crystal & case & method & result \\
\hline
third intermediate in the aqueous cleavage of the Ge-N bond of GeF3-NH2 (a cluster model of the oxidised surface of a nitride of Ge) by F⁻ & 3 further explicit waters, etchant at 1 mol/L, associative path; at this point: adduct & B3LYP-D4/C-PCM & length of the Ge–N bond to the leaving group 2.004 Å; Ge–O distance to the incoming group 1.762 Å; angle of the new bond relative to the bond to the leaving group 98 ° \\
transition state of the gas-phase ligand exchange Si(CH3)3(N(CH3)2) + GeH4 → SiH(CH3)3 + GeH3N(CH3)2 & singlet path & ωB97X-D3(BJ) & d(Ge–N) of the forming bond 1.96 Å; BO_Mayer(Ge–N) of the forming bond 0.69 \\